According to r²SCAN+D4, ZrTiSe4 (space group P2/m) has a volumetric mass density of 5.20 g/cc and an energy relative to the most stable decomposition products of 20 meV per atom.

At the r2SCAN meta-GGA level, NaAlF4 (space group Cmcm) shows a volumetric mass density of 2.98 g/cc and an E_coh of 4.97 eV/atom.

At the GGA-PBEsol level, Ca4Ga3Si5 (space group Pmm2) shows a volumetric mass density of 3.44 g/cc and an electronic DOS g(EF) of 0.35 per eV per atom.

At the r²SCAN+rVV10 level, Ga2S3 (space group R-3m) shows a volumetric mass density of 4.15 g/cc, an energy relative to the most stable decomposition products of 145 meV per atom and an E_coh of 3.73 eV/atom. As measured, Ga2S3 (Cc) has a density of 3.7 g/cm³ and a cohesive energy of 3.92 eV per atom (heats of formation).

According to GGA-PBEsol, CsRh2As2 (space group I4/mmm) has a volumetric mass density of 7.03 g/cc and an electronic DOS g(EF) of 0.29 per eV per atom.

According to r2SCAN meta-GGA, Pd3Pt5P (space group Cmcm) (no spin) has a volumetric mass density of 16.34 g/cc, an E_coh of 5.11 eV/atom and an electronic DOS g(EF) of 0.842 per eV per atom.

At the GGA-PBEsol level, YCBr (space group C2/m) shows a volumetric mass density of 4.61 g/cc and an electronic DOS g(EF) of 0.26 per eV per atom.

At the GGA-PBEsol level, BaAg2Tl (space group Pmma) shows a volumetric mass density of 8.74 g/cc and an electronic DOS g(EF) of 0.57 per eV per atom.

At the r2SCAN meta-GGA level, Mg(ClO2)2 (space group C2) shows a volumetric mass density of 2.45 g/cc, an energy relative to the most stable decomposition products of 369 meV per atom and an E_coh of 2.81 eV/atom.

According to r²SCAN+rVV10, RbBiZnTe3 (space group Cmcm) has a volumetric mass density of 5.96 g/cc, an energy relative to the most stable decomposition products of 6 meV per atom and an E_coh of 2.75 eV/atom.

At the r2SCAN meta-GGA level, MgHg(CO3)2 (space group R-3) shows a volumetric mass density of 5.38 g/cc, an energy relative to the most stable decomposition products of -10 meV per atom and an E_coh of 5.07 eV/atom.

At the r²SCAN+rVV10 level, HeBiCl3 (space group R3c) shows a volumetric mass density of 4.18 g/cc and an E_coh of 2.21 eV/atom.

According to GGA-PBEsol, RhPdH2 (space group P4/nmm) has a volumetric mass density of 10.68 g/cc and an electronic DOS g(EF) of 0.76 per eV per atom.

At the r²SCAN+D4 level, Br2Cl (space group C2) shows a volumetric mass density of 3.44 g/cc and an energy relative to the most stable decomposition products of 14 meV per atom.

According to r2SCAN meta-GGA, Cs3Na2LiSb2 (space group P63/mmc) has a volumetric mass density of 3.47 g/cc, an energy relative to the most stable decomposition products of 27 meV per atom and an E_coh of 1.93 eV/atom.

According to r2SCAN meta-GGA, Lu3YSn2C2 (space group P3m1) has a volumetric mass density of 8.65 g/cc, an energy relative to the most stable decomposition products of 22 meV per atom, an E_coh of 5.56 eV/atom and an electronic DOS g(EF) of 0.27 per eV per atom.